Computed values

* tetragonal In$_5$Hf$_2$ (space group #127): r2SCAN meta-GGA unscreened plasma frequency 3.4 eV, root-mean-square Fermi velocity 0.49 ×10⁶ m/s, total density of states at E$_F$ (spin up + spin down) 0.44 per eV per atom, λ 0.28, transport electron-phonon coupling constant 0.30, energy below which phonons contribute 50% of the transport coupling constant λ$_{tr}$ 13 meV